Simulation summary

amorphous indium-zinc oxide (2:1 In:Zn), In atom (bonded to 5 O; 3.60 Å from the defect) at an O vacancy with one H 2.7 Å away (charge -1; as H on metal; the missing O was bonded to 3 In and 1 Zn; the metals nearest to the vacant site are In at 1.5 Å, In at 2.1 Å, Zn at 2.2 Å, In at 2.4 Å and In at 3.7 Å) / r²SCAN (remark: not checked against measurements; a learned potential made the glass; it may ionize in a larger cell; metals trap two of the electrons, and in HSE06 such forms are almost never as stable as charge +1; without the cell's charged background, about 0.2 eV higher per unit of positive charge; with the core hole its sign may differ) / initial-state In 1s binding-energy shift (relative to its element's mean in the defect-free film): 0.26 eV / initial-state In 1s binding-energy shift (relative to the same atom without the defect): 0.02 eV
HfSi2 in Cmcm, free-standing 1.09 nm thick (001) film, 6 atomic layers, 300 K, current along [100] / PBEsol + non-self-consistent spin-orbit coupling on rescaled r2SCAN geometries (remark: not checked against measurements) / ballistic conductance per width (Fermi level shifted by -0.2 eV): 6.16 G₀/nm / ballistic conductance per width (Fermi level shifted by -0.1 eV): 5.68 G₀/nm / ballistic conductance per width (Fermi level shifted by +0.1 eV): 5.19 G₀/nm / ballistic conductance per width (Fermi level shifted by +0.2 eV): 4.49 G₀/nm
GaAs in F-43m, Cu on Ga's site at the As core of the Frank partial of vacancy type, Burgers vector 1/3⟨111⟩, line along ⟨110⟩, fault plane (111), lowest core structure found, one defect per 16.0 Å of line / r²SCAN / distance from Cu to its nearest atom (at the core, charge 0): 2.36 Å / Löwdin charge of Cu (at the core, charge 0): 0.71 e / distance of its best site from the core's centre (charge 0): 0.7 Å / excess Voronoi volume of its best site in the clean core (charge 0): 2.6 %
In-doped wurtzite CdSe (P6₃mc) with 6.25% of the Cd sites replaced by In (1.1×10²¹ cm⁻³), neutral dopant repeated periodically, cell clamped at the dopant-free r2SCAN+rVV10 lattice, SO coupling ignored / HSE06 on r2SCAN geometries (remark: this method missed its lab check; the Fermi level is uncertain) / Fermi level above the valence band edge: 2.713 eV / rise of the absorption edge: 1.219 eV
zirconium(III) nitride (ZrN) in Fm-3m, under uniaxial compression along [111], all other stress components relaxed / r²SCAN / transverse strain (perpendicular to the load and to [1-10], at 0.8% compressive strain): 0.2 % / transverse strain (perpendicular to the load and to [1-10], at 2% compressive strain): 0.6 % / transverse strain (perpendicular to the load and to [1-10], at 4% compressive strain): 1.2 % / transverse strain (perpendicular to the load and to [1-10], at 6% compressive strain): 1.8 % / transverse strain (perpendicular to the load and to [1-10], at 8% compressive strain): 2.4 % / transverse strain (perpendicular to the load and to [1-10], at 10% compressive strain): 3.2 %
rearranged form of amorphous InGaZnO4 with OH, then modified (added HCl: 0.9 per nm²), recoil ejection of Cl from the surface, kick along the outward normal to the Cl atom, which has 1 Cl-In bond to the surface and is outermost, 1.16 nm² cell at 0 K, one trajectory after a recoil of 4.817 eV / r2SCAN molecular dynamics (remark: a learned potential made the glass) / rise of the Cl (at 10.3 fs): 0.52 Å / rise of the Cl (at 22.3 fs): 1.06 Å / rise of the Cl (at 34.3 fs): 1.55 Å / rise of the Cl (at 47.8 fs): 2.03 Å / rise of the Cl (at 62.8 fs): 2.51 Å
β-Ga2O3 (C2/m) containing Ti_Ga defects at 6.3×10²⁰ cm⁻³ (1.67% of all Ga sites), periodic supercell, dopant charge state q = 0, site next to 6 O, undoped r2SCAN cell parameters, SOC not included / r²SCAN (remark: not checked against measurements; dopant states pin the Fermi level, so the carrier count is an estimate) / mean energy of the second-lowest minority-spin Ti d level in the conduction band (above the valence band edge): 5.69 eV / bottom of the second-lowest minority-spin Ti d level in the conduction band (above the valence band edge): 5.64 eV / top of the second-lowest minority-spin Ti d level in the conduction band (above the valence band edge): 5.80 eV / filling of the second-lowest minority-spin Ti d level in the conduction band: 0.0 % / share on Ti of the second-lowest minority-spin Ti d level in the conduction band: 60 %
F-terminated bixbyite In2O3(111) (3.4 F nm⁻²), reaction In(tfac)2* + F* → In vacancy + InF(tfac)2(g) (tfac = trifluoroacetylacetonate) at a top In atom (originally bonded to 3 O and 3 F), in-plane supercell area: 1.78 nm2 / ωB97M-V//r2SCAN+rVV10 (remark: not checked against measurements; a state may be metastable) / desorption energy of the etch product: 5.39 eV
isolated Au atom adsorbed at the B-type ledge of Re(0001) (triangular microfacet geometry) / transition-state theory on r2SCAN+rVV10 (remark: this method missed its lab check on barriers) / rate per path of hopping along the step's foot (25 °C): 1700 s⁻¹ / rate per path of hopping along the step's foot (100 °C): 100000 s⁻¹ / rate per path of hopping along the step's foot (250 °C): 1.1e+07 s⁻¹ / rate per path of hopping along the step's foot (400 °C): 1.4e+08 s⁻¹
amorphous SiOₓ with x = 1.75 (modelled as Si40O70), reaction Si-Si + HBr → Si-Br + H-Si of one molecule with one Si-Si bond, at one 2.3 Å bond picked for a low product, with the attacked Si bonded to 3 O and 1 Si, and the leaving Si to 3 O and 1 Si at angles of 110°, 110° and 111° to the bond / r2SCAN+rVV10 (remark: the glass is a bond-switching model; other bonds change too) / zero-point correction to the transition-state energy (relative to the free gas and the empty glass): 0.01 eV
corundum (aluminum(III) oxide), yttrium–yttrium defect pair (YAl–YAl), charge +1, spin 1/2, about C1 symmetry, nucleus: Al with 6 O at 1.85 to 1.97 Å, 1.88 Å from the atom with the most spin / PBEsol on HSE06 geometries (remark: the isotropic part lacks core polarization) / isotropic ²⁷Al hyperfine coupling a: -11.0 MHz / axial ²⁷Al hyperfine coupling b (A∥ = a + 2b): 0.56 MHz
m-hafnium(IV) oxide, sulfur–zirconium defect pair (SO–ZrHf), charge -1, spin 1/2, on the O site with 3 Hf at a mean 2.08 Å, about C1 symmetry, nucleus: Hf with 7 O at 2.05 to 2.25 Å, 3.49 Å from the atom with the most spin / PBEsol on HSE06 geometries / net spin on the atom (in its Voronoi cell): 0.017 electrons
iPrOH adsorbed on fluorinated rutile SnO2(110), with 4.7 terminal F and 4.7 bridging F per nm², coverage 0.78 per nm², intact / r2SCAN+rVV10 / net Bader charge on the adsorbate: 0.15 e / vacuum level shift on adsorption: -1.12 eV
BP (space group F-43m) doped with C to 2.7×10²¹ cm⁻³ (6.25% substitution of P), periodic charge-neutral doping, pristine r2SCAN lattice constants, SOC not included / r²SCAN (remark: not checked against measurements) / Fermi level below the valence band edge (undoped host with as many holes in jellium): 0.550 eV
F diffusion along the Σ9 (114)[1-10] symmetric tilt grain boundary in bcc Mo / RPBE (remark: the same calculation in r2SCAN missed its lab check) / activation energy including any defect formation (along [1-10]): 0.76 eV / activation energy including any defect formation (along [22-1]): 2.85 eV / activation energy in the easiest direction minus the bulk's: 0.05 eV / activation energy in the easiest direction minus the bulk's, plus the segregation energy: -2.47 eV
C2H5 on F/Ir(111) at an F precoverage of 11.6 atoms/nm², periodic surface cell of 1.03 square nanometres / r2SCAN+rVV10//rev-vdW-DF2 (remark: the same calculation in rev-vdW-DF2 missed its lab check on clean surfaces) / formation energy (against CH4(g) and H2(g)): 0.02 eV / change in adsorption energy from the clean surface (positive if weaker): -0.75 eV